According to r²SCAN, AsMo<sub>4</sub> in P4/nmm, no. 129 has a cell volume per atom of 15.8 Å³ per atom. According to r²SCAN, Ag2HgO2 in P43212 has a crystallographic density D<sub>x</sub> of 9.19 g/cc, an energy relative to the most stable decomposition products of -19 meV/atom and a cohesion energy of 2.65 eV per atom. According to PBE, BaMgGe in P4/nmm has a total magnetic moment per atom of 0.00 μB/atom. At the r²SCAN level, a (01-12)-oriented Mg<sub>2</sub>O<sub>3</sub>Zn surface in P-3m1, no. 164 shows an IP of 5.21 eV. At the HSE06 level, KErS2 in R-3m (remark: 4f levels left out) shows a calculated VBM–CBM gap of 3.30 eV. At the r²SCAN level, a (010)-oriented CsNbSe<sub>4</sub>Ta surface in Pmm2, no. 25 (alternative termination) shows a surface energy σ of 0.50 J/m2. According to PBE, a (010)-oriented copper diselenide surface in Pnnm, no. 58 has an E<sub>vac</sub> − E<sub>F</sub> of 5.06 eV. At the band alignment in G0W0 (on r2SCAN's bands) level, a (001)-oriented lithium bismuthate surface in C2/m, no. 12 shows a G₀W₀ ionization energy (IE) of the lowest-energy facet of 8.09 eV and a G0W0 electron affinity of 5.27 eV. According to r²SCAN, Al<sub>3</sub>Li<sub>2</sub>O<sub>8</sub>Ta in R-3m, no. 166 has a cell volume per atom of 9.7 Å³ per atom. According to r²SCAN, Li<sub>3</sub>Sb<sub>2</sub>Y in P-3m1, no. 164 has a total magnetic moment per atom of 0.00 μB/atom. At the r²SCAN level, iron monoantimonide in Cmcm, no. 63 shows a largest atom-resolved magnetic moment of 2.51 μB, a saturation magnetization of 0.00 T, an abs(P(E<sub>F</sub>)) of 0.0 % and an energy by which FM order is favored over the best competing order of -64 meV per magnetic atom. At the r2SCAN+rVV10 level, AlBCdSe<sub>4</sub> in I-4, no. 82 shows a total magnetic moment per atom of 0.00 μB/atom. At the r²SCAN level, a (100)-oriented BaNSc<sub>3</sub> surface in Pm-3m, no. 221 shows a surface energy σ of 0.07 J/m2. At the PBE level, As<sub>4</sub>CsPa<sub>3</sub> in R-3m, no. 166 shows a formation energy of -0.91 eV per atom. According to r2SCAN+rVV10, a (010)-oriented AlCuSSe surface in Pmc2<sub>1</sub>, no. 26 has an ionization energy (IE) calculated with a semilocal XC functional of 5.06 eV and an electron affinity χ from a semilocal functional of 3.22 eV. According to r²SCAN, B<sub>2</sub>BaCPt<sub>2</sub> in I4/mmm, no. 139 has a total magnetic moment per atom of 0.00 μB/atom.